Simulation summary

At the transition-state theory on optB88-vdW//r2SCAN+rVV10 level, tetrakis(dimethylamido)titanium adsorbed on amorphous Al₂O₃ with 7.2 OH/nm² (simulation cell cross-section 1.11 nm²) (remark: not checked against measurements; one patch of a glass that a learned potential made; the slab has a lower form) shows an Arrhenius activation energy for molecular desorption (250 °C) of 1.55 eV, a log10 of the molecular desorption rate constant in s⁻¹ at 150 °C of 3.8, a log10 of the molecular desorption rate constant in s⁻¹ at 250 °C of 7.4, a log10 of the molecular desorption rate constant in s⁻¹ at 350 °C of 9.8 and a log10 of the molecular desorption rate constant in s⁻¹ at 450 °C of 11.5.
At the HSE06 on r2SCAN geometries level, SiGe (F-43m) with Ga on 6.25% of the Ge sites (1.5×10²¹ cm⁻³) (ordered alloy, periodic array of neutral dopants, at the undoped r2SCAN lattice, no spin-orbit coupling) (remark: not checked against measurements) shows an energy difference between the valence band edge and the Fermi level (Ev − EF) of 0.427 eV and a distance of the Fermi level below the bottom of the conduction band of 1.422 eV.